Relaxed structures from a DFT study of a Ge dangling bond (backed by three Ge) near the interface of GeO2 on Ge(001)

They can include metastable forms and reference structures, such as a clean host or a free molecule. Learned potentials proposed many of the starting structures, and made any amorphous part.

A reaction's end (Ge124H7O63, charge -1), relaxed in r2SCAN:
194
Lattice="11.3532 0 0 0 11.3532 0 0.4811 -0.3806 28.5721" pbc="T T T"
O 1.349 1.072 0.022
O 5.068 4.874 0.254
H 4.442 9.356 0.288
O 5.821 0.483 0.549
O 8.74 8.199 0.834
O 3.244 2.854 0.922
H 11.274 5.35 0.906
Ge 7.234 1.273 1.324
Ge 10.006 9.347 1.394
Ge 2.078 1.647 1.533
Ge 10.309 4.325 1.51
Ge 2.233 7.36 1.467
Ge 4.354 4.049 1.657
Ge 7.573 7.128 1.707
Ge 3.959 9.142 1.714
Ge 8.751 11.143 2.629
Ge 0.297 2.761 2.823
Ge 0.394 8.311 2.834
Ge 3.164 11.19 2.816
Ge 6.006 2.737 2.879
Ge 3.088 5.645 2.986
Ge 8.878 5.577 3.027
Ge 5.9 8.367 2.968
Ge 10.172 1.252 4.12
Ge 7.362 9.852 4.239
Ge 4.581 1.256 4.258
Ge 7.392 4.138 4.332
Ge 1.67 4.171 4.314
Ge 1.623 9.896 4.259
Ge 4.596 6.896 4.415
Ge 10.317 7.011 4.356
Ge 3.124 2.705 5.643
Ge 8.819 2.671 5.642
Ge 3.092 8.42 5.64
Ge 0.213 -0.076 5.666
Ge 8.799 8.436 5.656
Ge 5.979 11.239 5.709
Ge 5.999 5.518 5.8
Ge 0.298 5.555 5.775
Ge 1.665 1.327 7.063
Ge 7.389 1.305 7.109
Ge 4.517 4.104 7.128
Ge 10.199 4.111 7.101
Ge 1.719 7.005 7.124
Ge 7.405 7.013 7.107
Ge 4.517 9.811 7.077
Ge 10.18 9.845 7.109
Ge 3.079 -0.111 8.454
Ge 8.773 -0.108 8.545
Ge 0.275 2.725 8.517
Ge 5.947 2.701 8.519
Ge 3.116 5.564 8.532
Ge 8.789 5.566 8.486
Ge 0.256 8.407 8.501
Ge 5.937 8.4 8.502
Ge 4.482 1.291 9.893
Ge 10.212 1.311 9.941
Ge 1.669 4.149 9.94
Ge 7.354 4.172 9.891
Ge 4.535 6.986 9.941
Ge 10.185 6.973 9.912
Ge 1.685 9.827 9.889
Ge 7.326 9.826 9.939
Ge 0.278 -0.14 11.324
Ge 5.855 -0.123 11.323
Ge 3.094 2.711 11.333
Ge 8.786 2.787 11.293
Ge 5.931 5.54 11.341
Ge 0.235 5.568 11.337
Ge 3.097 8.43 11.316
Ge 8.747 8.383 11.324
Ge 7.273 1.397 12.602
Ge 1.656 7.015 12.694
Ge 10.195 9.794 12.714
Ge 1.696 1.261 12.751
Ge 4.485 4.145 12.762
Ge 10.178 4.163 12.784
Ge 7.321 6.968 12.753
Ge 4.455 9.836 12.806
Ge 8.688 -0.045 13.898
Ge 0.278 2.682 14.118
Ge 3.025 5.591 14.109
Ge 5.907 2.716 14.161
Ge 8.756 5.609 14.199
Ge 0.273 8.375 14.176
Ge 5.858 8.363 14.159
Ge 3.054 -0.112 14.297
Ge 7.367 9.866 15.324
Ge 10.112 1.236 15.383
Ge 1.673 4.127 15.523
Ge 7.302 4.175 15.564
Ge 4.341 7.016 15.608
Ge 10.232 6.959 15.646
Ge 4.581 1.263 15.672
Ge 1.591 9.798 15.732
Ge 9.204 8.966 16.6
Ge 8.946 2.847 16.763
Ge 10.934 10.785 16.768
Ge 3.385 3.035 16.91
Ge 5.685 5.457 16.885
Ge 6.048 11.095 16.918
Ge 11.381 5.215 16.957
Ge 2.966 8.367 17.212
O 10.129 4.019 17.316
O 4.531 4.258 17.532
H 6.907 0.546 17.885
O 6.44 6.427 18.184
O 8.373 8.92 18.191
O 8.377 2.093 18.276
H 0.577 5.464 18.344
O 10.83 0.188 18.401
O 2.557 2.454 18.372
O 2.054 7.316 18.409
Ge 4.667 9.7 18.355
O 10.595 7.459 19.171
O 3.892 11.07 19.192
O 6.675 3.864 19.52
O 1.116 9.624 19.47
Ge 0.903 7.896 19.605
Ge 9.179 8.41 19.648
O 5.471 8.734 19.623
Ge 6.354 7.232 19.736
Ge 8.154 2.932 19.782
Ge 11.162 10.714 19.896
Ge 2.607 2.991 20.028
O 9.594 3.843 20.095
O 3.77 4.277 20.239
O 1.069 3.685 20.425
O 7.946 7.498 20.456
O 9.804 9.787 20.538
Ge 5.448 4.417 20.667
Ge 3.92 0.213 20.853
O 5.652 6.134 20.922
O 0.4 0.498 21.04
O 2.969 1.649 21.074
O 7.936 1.859 21.142
O 5.565 0.576 21.323
Ge 10.892 3.737 21.251
O 1.119 7.484 21.284
O 3.366 10.242 21.831
O 10.728 5.29 21.978
Ge 6.451 1.877 22.073
O 5.757 3.483 22.109
O 10.632 2.532 22.484
O 5.571 8.453 22.487
Ge 11.62 6.639 22.57
Ge 11.382 0.961 22.682
Ge 4.281 9.491 23.108
O 10.33 -0.226 23.383
O 10.295 7.477 23.396
O 7.546 6.382 23.461
O 1.475 1.025 23.646
O 1.582 6.121 23.583
Ge 5.978 7.145 23.605
O 6.752 1.557 23.741
O 3.354 3.074 23.714
O 4.554 6.081 23.709
O 3.071 8.545 23.934
H 3.975 3.621 24.207
O 4.87 10.767 24.152
Ge 3.041 6.827 24.26
Ge 9.067 6.641 24.37
O 7.831 10.418 24.416
Ge 6.412 0.077 24.604
Ge 2.089 2.325 24.644
Ge 9.343 -0.09 24.835
O 0.782 3.476 24.793
O 9.694 5.05 24.772
O 5.888 8.091 25.09
H 9.117 1.346 25.245
Ge 10.905 4.237 25.756
O 8.637 7.61 25.779
O 2.798 6.503 25.949
O 11.668 8.056 25.955
O 2.793 1.684 26.112
O 10.001 10.361 26.174
O 6.344 0.607 26.266
O 1.528 10.506 26.301
Ge 7.014 7.931 26.408
O 10.229 2.934 26.709
Ge 11.445 9.608 26.748
Ge 1.264 6.812 26.781
O 11.625 5.364 26.862
Ge 2.617 0.249 27.102
O 6.434 6.529 27.251
O 6.83 9.38 27.366
O 4.119 10.745 27.436
Ge 5.874 10.861 27.542
O 8.156 4.349 27.744
Ge 9.376 3.179 28.244
H 1.63 7.152 28.214
O 8.61 1.615 28.543
Ge 7.002 5.441 28.512
O 11.349 9.451 28.486

A reaction's end (Ge124H7O63, charge -1), relaxed in r2SCAN:
194
Lattice="11.3532 0 0 0 11.3532 0 0.4811 -0.3806 28.5721" pbc="T T T"
O 1.293 1.109 0.004
O 5.074 4.799 0.143
O 5.858 0.549 0.604
O 8.635 8.226 0.806
O 3.198 2.833 0.879
H 11.208 5.423 1.072
Ge 4.082 9.356 1.133
Ge 2.174 7.526 1.22
Ge 7.261 1.368 1.348
Ge 9.841 9.45 1.325
Ge 2.034 1.635 1.528
Ge 4.32 4.037 1.558
Ge 10.238 4.353 1.561
Ge 7.477 7.154 1.708
Ge 0.281 8.365 2.636
Ge 2.973 5.681 2.724
Ge 3.166 11.134 2.71
Ge 8.675 11.187 2.659
Ge 0.236 2.759 2.805
Ge 5.741 8.466 2.816
Ge 5.952 2.784 2.865
Ge 8.782 5.605 3.035
Ge 10.117 1.27 4.114
Ge 1.579 9.886 4.133
Ge 4.512 1.262 4.186
Ge 1.613 4.232 4.209
Ge 4.452 6.956 4.235
Ge 7.245 9.86 4.181
Ge 7.304 4.176 4.331
Ge 10.27 7.055 4.269
Ge 3.066 2.747 5.554
Ge 8.746 2.694 5.619
Ge 3.007 8.433 5.57
Ge 8.731 8.466 5.58
Ge 0.156 11.244 5.593
Ge 0.247 5.598 5.7
Ge 5.84 5.567 5.694
Ge 5.904 11.264 5.665
Ge 1.607 1.336 6.97
Ge 10.146 4.145 7.04
Ge 7.307 7.032 7.007
Ge 4.443 9.827 7.018
Ge 7.322 1.317 7.075
Ge 4.439 4.126 7.078
Ge 1.655 7.024 7.081
Ge 10.111 9.854 7.064
Ge 3.015 -0.088 8.399
Ge 0.219 2.732 8.448
Ge 8.703 5.588 8.414
Ge 5.875 8.421 8.446
Ge 8.713 -0.094 8.508
Ge 5.883 2.725 8.474
Ge 3.047 5.579 8.496
Ge 0.189 8.42 8.463
Ge 1.627 9.844 9.847
Ge 4.425 1.305 9.852
Ge 10.16 1.327 9.895
Ge 1.611 4.149 9.9
Ge 7.299 4.187 9.851
Ge 4.483 6.999 9.897
Ge 10.108 6.985 9.866
Ge 7.268 9.835 9.903
Ge 0.228 -0.121 11.289
Ge 5.8 -0.113 11.291
Ge 3.046 2.723 11.307
Ge 8.735 2.797 11.258
Ge 5.881 5.556 11.309
Ge 11.522 5.571 11.292
Ge 3.049 8.444 11.279
Ge 8.692 8.396 11.301
Ge 7.228 1.4 12.577
Ge 1.655 1.266 12.729
Ge 4.447 4.155 12.743
Ge 1.612 7.014 12.655
Ge 7.267 6.978 12.737
Ge 10.153 9.811 12.689
Ge 10.131 4.169 12.759
Ge 4.408 9.841 12.787
Ge 8.647 -0.033 13.889
Ge 0.243 2.69 14.096
Ge 5.873 2.721 14.149
Ge 2.988 5.6 14.098
Ge 0.246 8.389 14.145
Ge 8.705 5.611 14.177
Ge 5.81 8.373 14.158
Ge 3.014 -0.108 14.287
Ge 7.334 9.871 15.325
Ge 10.087 1.244 15.371
Ge 1.648 4.121 15.515
Ge 7.276 4.168 15.567
Ge 4.3 7.019 15.624
Ge 10.198 6.969 15.595
Ge 4.546 1.266 15.667
Ge 1.57 9.789 15.737
Ge 9.181 8.958 16.592
Ge 8.957 2.871 16.772
Ge 10.904 10.779 16.751
Ge 3.358 3.032 16.935
Ge 11.366 5.256 16.918
Ge 5.659 5.451 16.893
Ge 6.036 11.117 16.924
O 10.117 4.069 17.323
Ge 2.964 8.397 17.267
O 4.502 4.261 17.551
H 6.916 0.603 17.846
O 6.435 6.399 18.193
O 8.39 8.863 18.196
O 8.457 2.116 18.305
H 0.585 5.593 18.276
O 10.799 0.185 18.374
O 2.568 2.43 18.407
Ge 4.709 9.696 18.4
O 2.09 7.425 18.552
O 10.671 7.521 19.284
O 3.941 11.022 19.293
O 6.731 3.838 19.554
O 5.502 8.695 19.646
O 1.113 9.752 19.64
Ge 9.197 8.415 19.676
Ge 8.239 2.954 19.813
Ge 6.379 7.188 19.757
Ge 0.953 8.014 19.76
Ge 11.088 10.802 19.925
Ge 2.628 2.922 20.082
O 9.631 3.935 20.153
O 3.852 4.143 20.324
O 1.127 3.713 20.455
O 7.976 7.464 20.463
O 9.736 9.847 20.539
Ge 5.522 4.361 20.729
O 5.686 6.087 20.948
Ge 3.962 0.166 20.954
O 11.53 0.716 21.003
O 2.886 1.527 21.096
O 8.037 1.835 21.14
Ge 10.957 3.868 21.285
O 5.601 0.62 21.362
O 1.22 7.62 21.436
O 10.858 5.447 21.97
O 3.469 10.191 21.964
Ge 6.58 1.846 22.116
O 5.904 3.465 22.184
O 10.692 2.752 22.594
O 5.659 8.374 22.564
Ge 11.254 1.102 22.689
Ge 0.413 6.713 22.715
Ge 4.401 9.427 23.229
O 10.073 -0.005 23.278
O 3.391 2.898 23.601
O 7.723 6.391 23.628
O 10.458 7.54 23.579
O 1.306 1.022 23.726
O 1.729 6.154 23.711
Ge 6.122 7.113 23.724
O 6.978 1.462 23.751
O 4.699 6.049 23.881
H 3.962 3.559 24.012
O 3.23 8.503 24.148
O 5.021 10.746 24.203
Ge 3.18 6.779 24.485
Ge 2.106 2.303 24.617
Ge 9.235 6.705 24.559
O 7.94 10.306 24.614
Ge 6.566 0.036 24.672
Ge 9.53 -0.313 24.923
O 0.981 3.601 24.891
O 10.009 5.204 25.018
O 6.046 8.149 25.142
O 10.486 9.745 25.57
H 9.48 0.93 25.785
Ge 11.182 4.314 25.974
O 8.738 7.593 25.995
O 2.822 1.664 26.075
O 3.027 6.269 26.147
O 6.444 0.637 26.307
O 1.683 10.399 26.409
Ge 7.096 7.976 26.515
O 0.715 7.792 26.681
O 10.351 2.984 26.768
H 3.869 8.822 26.823
Ge 11.625 9.462 26.842
H 4.126 8.134 26.914
Ge 2.648 0.294 27.132
O 0.661 5.168 27.254
O 6.409 6.586 27.306
Ge 1.771 6.556 27.391
O 6.901 9.433 27.462
O 4.189 10.918 27.535
Ge 5.942 10.922 27.595
O 8.185 4.392 27.697
Ge 9.401 3.232 28.24
O 10.935 9.833 28.409
O 8.63 1.668 28.541
Ge 6.993 5.423 28.495

A reaction's end (Ge124H7O63, charge -1), relaxed in r2SCAN:
194
Lattice="11.3532 0 0 0 11.3532 0 0.4811 -0.3806 28.5721" pbc="T T T"
O 5.207 4.607 0.121
H 3.897 6.778 0.108
H 4.606 9.484 0.222
O 5.821 0.566 0.568
O 8.543 8.253 0.812
O 3.2 2.799 0.857
Ge 2.65 7.246 0.914
H 11.196 5.436 1.055
Ge 7.244 1.342 1.328
Ge 9.832 9.392 1.374
Ge 1.993 1.644 1.485
Ge 4.363 3.964 1.552
Ge 10.221 4.378 1.566
Ge 3.95 9.277 1.565
Ge 7.451 7.118 1.691
Ge 0.303 8.169 2.552
Ge 8.655 11.163 2.64
Ge 3.018 5.616 2.73
Ge 0.2 2.756 2.786
Ge 3.014 11.181 2.801
Ge 5.95 2.725 2.884
Ge 5.769 8.374 2.927
Ge 8.762 5.612 3.061
Ge 10.075 1.261 4.105
Ge 1.437 9.792 4.117
Ge 4.474 1.258 4.214
Ge 1.564 4.239 4.193
Ge 7.22 9.892 4.208
Ge 7.272 4.167 4.33
Ge 4.406 6.909 4.301
Ge 10.21 7.124 4.282
Ge 8.719 2.694 5.618
Ge 3.013 2.756 5.559
Ge 2.941 8.426 5.577
Ge 8.659 8.463 5.618
Ge 0.121 11.237 5.59
Ge 5.822 5.547 5.732
Ge 0.181 5.621 5.677
Ge 5.848 11.257 5.692
Ge 1.557 1.335 6.971
Ge 10.114 4.149 7.036
Ge 7.257 7.037 7.045
Ge 4.389 9.812 7.027
Ge 7.289 1.316 7.076
Ge 4.398 4.114 7.09
Ge 1.606 7.006 7.085
Ge 10.068 9.856 7.065
Ge 2.973 -0.084 8.398
Ge 8.673 5.589 8.419
Ge 8.678 -0.094 8.514
Ge 0.18 2.738 8.45
Ge 5.85 2.718 8.479
Ge 3.007 5.573 8.502
Ge 0.147 8.417 8.46
Ge 5.82 8.418 8.469
Ge 1.586 9.846 9.842
Ge 4.389 1.302 9.853
Ge 10.122 1.332 9.897
Ge 1.572 4.145 9.905
Ge 7.264 4.188 9.85
Ge 4.436 6.996 9.909
Ge 10.073 6.986 9.87
Ge 7.231 9.836 9.906
Ge 0.194 -0.117 11.285
Ge 5.768 -0.109 11.293
Ge 3.013 2.724 11.309
Ge 8.7 2.801 11.259
Ge 5.847 5.558 11.308
Ge 11.489 5.575 11.293
Ge 3.007 8.45 11.278
Ge 8.658 8.399 11.303
Ge 7.194 1.405 12.578
Ge 1.623 1.266 12.727
Ge 4.416 4.159 12.742
Ge 1.575 7.019 12.652
Ge 7.235 6.979 12.735
Ge 10.124 9.816 12.684
Ge 10.098 4.172 12.756
Ge 4.376 9.844 12.781
Ge 8.621 -0.027 13.881
Ge 5.843 2.73 14.15
Ge 11.566 2.695 14.091
Ge 2.958 5.61 14.09
Ge 11.569 8.394 14.141
Ge 8.677 5.614 14.175
Ge 5.779 8.376 14.152
Ge 2.986 -0.105 14.284
Ge 7.314 9.87 15.309
Ge 10.059 1.248 15.367
Ge 1.623 4.127 15.503
Ge 7.251 4.174 15.568
Ge 4.271 7.025 15.618
Ge 10.173 6.972 15.589
Ge 4.518 1.272 15.662
Ge 1.548 9.788 15.732
Ge 9.158 8.96 16.581
Ge 10.882 10.778 16.735
Ge 8.933 2.877 16.772
Ge 6.026 -0.224 16.899
Ge 3.333 3.044 16.925
Ge 11.345 5.262 16.909
Ge 5.635 5.464 16.886
O 10.092 4.081 17.314
Ge 2.946 8.404 17.267
O 4.486 4.264 17.54
H 6.904 0.614 17.824
O 6.393 6.439 18.176
O 8.38 8.87 18.19
O 8.445 2.137 18.316
H 0.566 5.604 18.265
O 10.786 0.18 18.359
O 2.517 2.475 18.396
Ge 4.699 9.72 18.375
O 2.082 7.43 18.556
O 3.954 11.088 19.229
O 10.662 7.522 19.292
O 6.75 3.897 19.557
O 5.497 8.741 19.638
Ge 6.358 7.223 19.744
Ge 9.187 8.419 19.67
O 1.105 9.751 19.65
Ge 8.248 2.996 19.814
Ge 0.945 8.013 19.767
Ge 11.077 10.803 19.911
Ge 2.618 2.957 20.07
O 9.654 3.961 20.148
O 3.859 4.159 20.301
O 7.96 7.471 20.45
O 1.14 3.766 20.49
O 9.724 9.852 20.531
Ge 5.521 4.402 20.72
Ge 3.98 0.221 20.894
O 5.65 6.131 20.931
O 11.509 0.731 20.976
O 2.872 1.552 21.069
O 8.05 1.895 21.155
O 5.61 0.699 21.304
Ge 10.959 3.88 21.304
O 1.22 7.6 21.439
O 3.521 10.206 21.861
O 10.849 5.44 22.032
Ge 6.58 1.901 22.11
O 5.902 3.519 22.184
O 10.695 2.744 22.596
O 5.727 8.412 22.56
Ge 11.249 1.091 22.668
Ge 0.416 6.72 22.737
Ge 4.44 9.476 23.149
O 10.07 -0.016 23.262
O 3.431 2.813 23.625
O 10.465 7.554 23.602
O 1.312 0.969 23.685
O 6.979 1.506 23.741
O 7.732 6.405 23.667
Ge 6.141 7.155 23.743
O 1.732 6.194 23.758
O 4.697 6.112 23.87
H 3.957 3.515 24.027
O 3.23 8.586 24.038
O 5.027 10.805 24.123
Ge 3.196 6.888 24.452
Ge 6.562 0.072 24.645
Ge 2.119 2.221 24.609
Ge 9.258 6.704 24.589
O 7.928 10.333 24.594
Ge 9.519 -0.294 24.91
O 1 3.531 24.87
O 10.064 5.215 25.046
O 6.031 8.18 25.171
O 10.468 9.778 25.587
H 9.469 0.966 25.748
Ge 11.239 4.291 25.969
O 8.748 7.608 26.008
O 2.806 1.519 26.051
O 3.075 6.622 26.163
O 6.42 0.651 26.286
Ge 7.102 7.969 26.527
O 1.683 10.213 26.478
O 10.404 2.981 26.793
O 0.483 7.724 26.845
Ge 11.528 9.437 26.914
Ge 2.662 0.144 27.109
O 0.839 5.107 27.19
O 6.43 6.544 27.27
Ge 1.759 6.617 27.364
O 4.206 10.741 27.443
O 6.936 9.44 27.458
Ge 5.947 10.911 27.56
O 8.269 4.447 27.663
Ge 9.415 3.237 28.24
O 1.805 0.636 28.548
O 8.597 1.697 28.534
Ge 7.006 5.384 28.468
O 10.82 9.871 28.45

A reaction's end (Ge124H7O63, charge -1), relaxed in r2SCAN:
194
Lattice="11.3532 0 0 0 11.3532 0 0.4811 -0.3806 28.5721" pbc="T T T"
O 5.036 4.803 0.137
O 5.772 0.6 0.573
O 8.595 8.219 0.809
O 3.164 2.826 0.853
H 11.16 5.426 1.033
Ge 4.026 9.326 1.105
Ge 2.123 7.535 1.247
Ge 7.201 1.374 1.325
Ge 9.777 9.468 1.328
Ge 2.02 1.611 1.504
Ge 4.276 4.036 1.545
Ge 10.203 4.357 1.552
Ge 7.441 7.145 1.708
Ge 0.232 8.389 2.637
Ge 2.93 5.675 2.72
Ge 3.146 11.12 2.7
Ge 8.605 11.191 2.656
Ge 0.206 2.744 2.769
Ge 5.692 8.455 2.796
Ge 5.911 2.79 2.856
Ge 8.752 5.604 3.034
Ge 10.075 1.272 4.093
Ge 1.546 9.894 4.129
Ge 4.483 1.256 4.177
Ge 1.572 4.216 4.193
Ge 4.412 6.949 4.227
Ge 7.192 9.852 4.173
Ge 7.269 4.175 4.324
Ge 10.235 7.061 4.264
Ge 3.031 2.741 5.542
Ge 8.713 2.693 5.61
Ge 2.97 8.431 5.562
Ge 8.691 8.466 5.571
Ge 0.118 11.251 5.581
Ge 0.214 5.593 5.685
Ge 5.806 5.567 5.686
Ge 5.868 11.261 5.663
Ge 1.571 1.337 6.962
Ge 10.112 4.146 7.031
Ge 7.272 7.032 7.002
Ge 4.406 9.825 7.012
Ge 7.292 1.313 7.068
Ge 4.406 4.122 7.066
Ge 1.622 7.018 7.071
Ge 10.076 9.854 7.051
Ge 2.981 -0.088 8.391
Ge 0.188 2.736 8.44
Ge 8.671 5.589 8.406
Ge 0.155 8.418 8.45
Ge 5.843 8.422 8.44
Ge 8.684 -0.095 8.502
Ge 5.852 2.723 8.464
Ge 3.017 5.576 8.486
Ge 4.395 1.304 9.845
Ge 7.269 4.184 9.841
Ge 1.596 9.841 9.836
Ge 10.132 1.327 9.887
Ge 1.582 4.148 9.894
Ge 4.454 6.997 9.887
Ge 10.077 6.986 9.859
Ge 7.239 9.835 9.897
Ge 8.707 2.796 11.249
Ge 0.202 -0.121 11.279
Ge 5.773 -0.11 11.285
Ge 3.019 2.723 11.304
Ge 5.854 5.557 11.299
Ge 11.494 5.572 11.283
Ge 3.022 8.445 11.268
Ge 8.665 8.398 11.298
Ge 7.202 1.401 12.574
Ge 1.587 7.015 12.641
Ge 1.628 1.262 12.723
Ge 4.425 4.159 12.738
Ge 10.104 4.167 12.748
Ge 7.239 6.977 12.73
Ge 10.131 9.815 12.682
Ge 4.383 9.841 12.778
Ge 8.626 -0.03 13.885
Ge 5.853 2.728 14.147
Ge 11.569 2.689 14.088
Ge 2.965 5.607 14.087
Ge 11.581 8.391 14.133
Ge 8.681 5.609 14.167
Ge 5.784 8.373 14.153
Ge 2.992 -0.111 14.283
Ge 7.318 9.865 15.316
Ge 10.062 1.247 15.375
Ge 1.628 4.121 15.496
Ge 7.26 4.171 15.571
Ge 4.272 7.022 15.622
Ge 10.181 6.967 15.575
Ge 4.524 1.269 15.659
Ge 1.554 9.78 15.736
Ge 9.166 8.949 16.581
Ge 10.886 10.771 16.736
Ge 8.945 2.881 16.787
Ge 6.028 -0.226 16.904
Ge 3.337 3.039 16.922
Ge 11.355 5.263 16.9
Ge 5.637 5.461 16.887
O 10.108 4.082 17.329
Ge 2.948 8.398 17.287
O 4.488 4.26 17.539
H 6.91 0.615 17.824
H 0.587 5.627 18.244
O 6.389 6.437 18.18
O 8.398 8.837 18.193
O 8.455 2.151 18.335
O 10.789 0.166 18.362
O 2.524 2.463 18.392
Ge 4.703 9.72 18.388
O 2.097 7.431 18.593
O 3.951 11.079 19.247
O 10.677 7.501 19.336
O 6.732 3.897 19.564
O 5.509 8.742 19.646
Ge 9.195 8.399 19.682
O 1.103 9.746 19.677
Ge 8.238 3.011 19.831
Ge 6.356 7.216 19.751
Ge 0.958 8.007 19.806
Ge 11.07 10.795 19.919
Ge 2.605 2.954 20.066
O 9.624 4.001 20.182
O 3.839 4.162 20.303
O 1.113 3.752 20.458
O 7.959 7.458 20.459
O 9.716 9.845 20.533
Ge 5.501 4.403 20.727
Ge 3.965 0.218 20.911
O 5.632 6.132 20.934
O 11.497 0.731 20.976
O 2.858 1.552 21.072
O 8.034 1.903 21.166
O 5.595 0.698 21.324
Ge 10.954 3.894 21.309
O 1.24 7.603 21.482
O 3.493 10.21 21.884
Ge 6.565 1.905 22.122
O 10.886 5.441 22.064
O 5.88 3.521 22.191
O 10.683 2.75 22.591
O 5.691 8.422 22.593
Ge 11.235 1.098 22.667
Ge 0.425 6.732 22.782
Ge 4.407 9.489 23.183
O 10.048 -0.005 23.253
O 3.397 2.834 23.625
O 10.45 7.563 23.614
O 1.289 0.979 23.695
O 7.711 6.436 23.704
O 6.959 1.518 23.758
Ge 6.123 7.19 23.794
O 1.715 6.232 23.853
O 4.684 6.149 23.956
H 4.013 3.413 24.092
O 3.214 8.612 24.106
O 5.005 10.832 24.13
Ge 2.096 2.233 24.617
Ge 9.245 6.728 24.614
Ge 3.183 6.918 24.55
O 7.911 10.342 24.594
Ge 6.545 0.079 24.657
Ge 9.505 -0.288 24.901
O 0.967 3.535 24.878
O 10.043 5.237 25.073
O 6.037 8.238 25.207
H 5.383 4.135 25.622
O 10.444 9.767 25.561
H 5.54 3.417 25.739
H 9.468 0.964 25.752
Ge 11.225 4.308 25.983
O 8.741 7.615 26.047
O 2.789 1.546 26.065
O 6.413 0.641 26.305
O 3.082 6.657 26.27
O 1.65 10.255 26.436
Ge 7.099 7.996 26.565
O 10.365 3.005 26.792
O 0.488 7.735 26.836
Ge 11.52 9.443 26.877
Ge 2.647 0.155 27.103
O 0.831 5.113 27.207
O 6.398 6.587 27.303
Ge 1.736 6.627 27.441
O 4.188 10.721 27.391
O 6.949 9.451 27.523
Ge 5.924 10.897 27.576
O 8.147 4.379 27.684
Ge 9.369 3.233 28.236
O 10.814 9.898 28.414
O 8.601 1.664 28.53
Ge 6.964 5.415 28.491
O 1.814 0.615 28.564
